{"compound": "gas-phase reaction S(NEtMe)2 → S(NHMe)(NEtMe) + C2H4", "method": "ωB97M-V//PBE0-D3(BJ)", "remark": "not checked against measurements", "one-step activation enthalpy at 298 K [kJ/mol]": 284.5, "ΔG‡ (298 K, 1 bar), one step [kJ/mol]": 286, "ΔG‡ (500 K, 1 bar), one step [kJ/mol]": 287, "ΔG‡ (700 K, 1 bar), one step [kJ/mol]": 287}
{"compound": "gas-phase reaction Zr(OMe)4 + H2O → Zr(OH)(OMe)3 + MeOH", "method": "PBE0-D3(BJ)", "remark": "not checked against measurements; the saddle lies below the separated products; the reactants first form a complex; the barrier from the reactants' complex may be much higher", "single-step enthalpy of the transition state relative to separated reactants at 298 K [kJ/mol]": -10.1, "single-step activation entropy from isolated reactants at T = 298 K, p = 1 bar [J/(mol K)]": -140}
{"compound": "gas-phase reaction Hf(CH3)2Cp2 → Hf(cyclo[CCHCHCHCH])(CH3)Cp + CH4", "method": "r²SCAN+rVV10//PBE0-D3(BJ)", "remark": "the same calculation in ωB97M-V missed its lab check on main-group barriers", "ΔH‡(298 K), single step [kJ/mol]": 227.4}
{"compound": "gas-phase reaction (CH3)2NNH2 → CH3NCH2 + NH3", "method": "PBE0-D3(BJ)", "remark": "the same calculation in ωB97M-V missed its lab check on main-group barriers", "ΔH‡(298 K), single step [kJ/mol]": 287.9, "one-step entropy of activation (298 K, 1 bar) [J/(mol K)]": -1}
{"compound": "gas-phase reaction between Nb(CH3O)5 and atomic H yielding Nb(CH3O)4(HCHO) and H2 by abstraction", "method": "PBE0-D3(BJ)//ωB97X-D3(BJ)", "remark": "the same calculation in ωB97M-V missed its lab check on activation energies", "enthalpic barrier at 298 K from infinitely separated reactants along the doublet reaction path [kJ/mol]": 5.7}
{"compound": "the gas-phase oxidative addition Pt(CH3)2(cod) + NH3 → PtH(CH3)2(NH2)(cod)", "system": "cod: 1,5-cyclooctadiene", "method": "PBE0-D3(BJ)//ωB97X-D3(BJ)", "remark": "the same calculation in ωB97M-V missed its lab check on activation energies", "activation enthalpy at 298 K relative to the separated reactants on the singlet surface [kJ/mol]": 200.1}
{"compound": "gas-phase reaction Si2H6 + NH3 → SiH2(SiH3)(NH2) + H2", "method": "ωB97M(2)//PBE0-D3(BJ)", "remark": "not checked against measurements; the barrier from the reactants' complex may be much higher", "single-step enthalpy of the transition state relative to separated reactants at 298 K [kJ/mol]": 167.9}
{"compound": "the gas-phase reaction SiH3(NH2) → SiH2 + NH3", "method": "r²SCAN-D4//PBE0-D3(BJ)", "remark": "not checked against measurements; the saddle lies below the separated products", "one-step activation enthalpy at 298 K [kJ/mol]": 283.9}
{"compound": "gas-phase reaction HfCl4 + HOSiH2OSiH2OH → Hf(OSiH2OSiH2OH)Cl3 + HCl", "system": "second reactant: a molecular model of a pair of neighbouring silanols; surface modeled: silica", "method": "ωB97M-V//ωB97X-D3(BJ)", "remark": "not checked against measurements; the saddle lies below the separated products; a proton relay through the neighboring OH wasn't searched, and can be far lower; another of the model's groups binds in the highest saddle, which may lie too low", "activation enthalpy at 298 K relative to the separated reactants on the singlet surface [kJ/mol]": -68.1}
{"compound": "gas-phase protolysis Pt(MeCp)(CH3)3 + N2H4 → Pt(NH2NH)(MeCp)(CH3)2 + CH4", "method": "PW6B95-D3(BJ)//ωB97X-D3(BJ)", "remark": "the same calculation in ωB97M-V missed its lab check on activation energies", "activation enthalpy at 298 K relative to the separated reactants on the singlet surface [kJ/mol]": 178.5}
{"compound": "gas-phase reaction Zn(NEtMe)2 + NH3 → Zn(NH2)(NEtMe) + HNEtMe", "method": "r²SCAN-D4//PBE0-D3(BJ)", "remark": "not checked against measurements; the saddle lies below the separated products; the barrier from the reactants' complex may be much higher", "single-step enthalpy of the transition state relative to separated reactants at 298 K [kJ/mol]": -7.7}
{"compound": "vapor-phase oxidative addition (OA) step Ru(C6H6) + NH3 → RuH(C6H6)(NH2)", "method": "PBE0-D3(BJ)//ωB97X-D3(BJ) (ωB97X-V for some structures)", "remark": "the same calculation in ωB97M-V missed its lab check on activation energies", "activation enthalpy at 298 K relative to the separated reactants on the singlet surface [kJ/mol]": 16.5}
{"compound": "gas-phase oxidative addition CoCp(CO) + CH3OH → CoH(CH3O)Cp(CO)", "method": "r²SCAN-D4//ωB97X-D3(BJ)", "remark": "the same calculation in ωB97M-V missed its lab check on activation energies", "activation enthalpy ΔH‡ at 298 K for the triplet pathway from isolated reactants [kJ/mol]": 96.2}
{"compound": "vapor-phase conversion of Rh(CH2CHCH2)3 and SiCl4 into Rh(CH2CHCH2)2Cl and SiCl3CH2CHCH2 by exchange of ligands", "method": "r²SCAN-D4//ωB97X-D3(BJ)", "remark": "not checked against measurements; part of the path wasn't followed, so the barrier may be higher", "activation enthalpy at 298 K relative to the separated reactants on the singlet surface [kJ/mol]": 102.7}
{"compound": "gas-phase reaction GeMe3(NHEt) → GeHMe3 + HN=CHMe", "method": "ωB97M-V//PBE0-D3(BJ)", "remark": "not checked against measurements", "one-step activation enthalpy at 298 K [kJ/mol]": 302.0, "ΔG‡ (298 K, 1 bar), one step [kJ/mol]": 307, "ΔG‡ (500 K, 1 bar), one step [kJ/mol]": 308, "ΔG‡ (700 K, 1 bar), one step [kJ/mol]": 310}
{"compound": "the gas-phase abstraction MoO2Br2 + H → MoO2Br + HBr", "method": "ωB97M-V//ωB97X-D3(BJ)", "remark": "this method missed its lab check on activation energies; a far lower saddle may exist", "enthalpic barrier at 298 K from infinitely separated reactants along the doublet reaction path [kJ/mol]": 28.7}